Calculated properties

With r²SCAN, we obtain for NbWB (space group Cmcm) a width of the spectral range with hyperbolic behavior of 0.00 eV, a CIELAB chroma C*$_{ab}$ of 5, a lightness L* of 78.2, a CIELAB red–green component of -1, a b* (yellowness/blueness) of 5 and a smallest principal value of ħω_p of 4.40 eV. With r²SCAN, we obtain for ZrPdGe (space group Pnma) a net magnetization of 0.00 Bohr magnetons per atom. With Boltzmann equation in r2SCAN, we obtain for BeHgSe$_2$ (space group #122) a wave-like tunneling fraction of the lattice thermal conductivity at room temperature from the Boltzmann transport equation with r2SCAN of 8.29 %, a ratio of κ$_L$ in the most conductive direction to that in the least conductive at room temperature (Boltzmann transport, r²SCAN) of 1.13, a 300 K lattice thermal conductivity (LTC) in the lowest-κ direction from r2SCAN Boltzmann transport calculations of 1.40 W/m·K, a mean fractional phonon linewidth at room temperature from r²SCAN Boltzmann transport calculations of 3.19 %, a direction-averaged lattice contribution to the thermal conductivity at room temperature from Boltzmann transport theory at the r2SCAN level of 1.51 W/m·K and an average lattice thermal conductivity at room temperature for a grain size of 20 nm (r2SCAN) of 0.654 W/m·K. Calculations on zinc-blende beryllium selenide with r²SCAN yield a κ$_L$ along a at room temperature (BTE, r2SCAN) of 99.84 W/m·K, a κ$_L$ along b at room temperature (r2SCAN, phonon BTE) of 99.84 W/m·K, a κ$_{ph}$ ∥ c (300 K, BTE, r2SCAN) of 99.84 W/m·K, a cutoff MFP giving half of the total lattice thermal conductivity at room temperature by the BTE with the r2SCAN meta-GGA of 123.9 nm, an isotopically pure average lattice thermal conductivity at room temperature (r2SCAN, BTE) of 238.36 W/m·K and a four-phonon contribution to the total scattering rate of heat-carrying phonons at room temperature (BTE, r2SCAN) of 7.9 %. Calculations on the (110) face of AuZr (space group #63) with r2SCAN+rVV10 yield a work function φ of 3.17 eV. Calculations on PbPtSe (space group Pca21) with vdW-DF3-opt2 yield a mean atomic volume of 22.3 A^3/atom. Calculations on Au$_7$Y$_3$Si$_4$ (space group #12) with r²SCAN yield a net magnetization of 0.00 Bohr magnetons per atom. With r²SCAN, we obtain for the (110) surface of CuMg2InSe4 (space group I-42m) an E$_{surf}$ of 0.47 J m⁻².